DFT results

compound & case & method & remark & base-10 logarithm of the TiN(100)-to-SiO2 uptake rate ratio at 150 °C \\
\hline
bare TiN(100) versus amorphous SiO2 with 4.1 OH per nm² & initial uptake of (1-ethyl-1,4-cyclohexadiene)(ethylbenzene)ruthenium after the inhibitor ethanol (100 Pa; a layer with a one-molecule gap in each cell wherever it stays), precursor at 10 Pa & transition-state theory on optB88-vdW//r²SCAN+rVV10 (no better than guessing on published processes) & r2SCAN+rVV10 missed its lab check on sticking probabilities; first steps on ideal surfaces, not a film's selectivity; one patch of a glass that a learned potential made; the reference surface relaxed to a lower form; the slab has a lower form; this approach missed its lab check on selectivity; uptake on SiO2 is rough; uptake on TiN(100) may be too low & -42.5 \\